Simulation summary

Q: What does PBEsol give for MnCdSe2 [Pm] (under biaxial strain of +2% in the (100) plane) (remark: doubtful)?
A: The hole effective mass (harmonic mean over directions) is 0.368 m0.

Task: estimate the PBEsol result for ReO3-type WO3 (remark: doubtful).
Answer: hole effective mass (harmonic mean over directions) 1.700 m0

Q: What does PBE+D3(BJ) give for In4Te2SeS [P3m1] (under biaxial strain of -1.5% in the (0001) plane) (remark: doubtful)?
A: The hole effective mass (harmonic mean over directions) is 0.221 m0.

Q: What does PBEsol give for Be3Na2S4 [P-6m2] (under biaxial strain of +2.4% in the (0001) plane) (remark: doubtful)?
A: The hole effective mass (harmonic mean over directions) is 0.783 m0.

Task: estimate the LDA result for InAlPAs [R3m] (+1.6% biaxial (11-20) strain at constant perpendicular cell length).
Answer: hole effective mass (harmonic mean over directions) 0.163 m0 and average in-plane stress (tensile positive) 2.611 GPa

Task: estimate the PBEsol result for VTaCdO6 [P-1] (67% unlike-species pairs, P-1 ordering) (remark: doubtful).
Answer: hole effective mass (harmonic mean over directions) 1.369 m0

Task: estimate the PBE result for AlGaP2 [P3m1] (+1.6% axial strain along [0001] at fixed cross-section).
Answer: hole effective mass (harmonic mean over directions) 0.301 m0

Q: What does PBE give for SnHfCd4O8 [P2/m] (+1% biaxial (010) strain at constant perpendicular cell length)?
A: The hole effective mass (harmonic mean over directions) is 1.726 m0, the strain energy per atom is 2.118 meV per atom and the average in-plane stress (tensile positive) is 2.787 GPa.